- the aqueous cleavage of the Ge-O bond of Ge(GeH3)3-OGeH3 (a cluster model of germanium's native oxide) by HCl, 3 further explicit waters, etchant at 1 mol/L, its parts already together, associative path: r2SCAN-D4/SMD//B3LYP-D4 (remark: this method missed its lab check; no saddle was found, so a constrained structure stands in for it) ΔG_TS1 relative to the sum of the isolated reactants (Ge–Cl bond making, T = 25 °C) 39.6 kJ/mol, Gibbs energy at 25 °C of the second transition state, where the germanium–oxygen bond breaks, referenced to infinitely separated reactants 4.2 kJ/mol
- the aqueous cleavage of the Ge-Ge bond of GeH-Ge at a corner of a ten-atom cage cut from germanium and capped with H, as on a (111) face (a cluster model of germanium) by F⁻, 3 further explicit waters, etchant at 1 mol/L, direct path with no adduct: LC-ωPBE-D3(BJ)/SMD//B3LYP-D4 (remark: this method missed its lab check; no saddle was found, so a constrained structure stands in for it) free energy ΔG at 25 °C of the first activated complex, in which Ge-F forms as Ge-Ge breaks, taking the separated reactants as zero 176.7 kJ/mol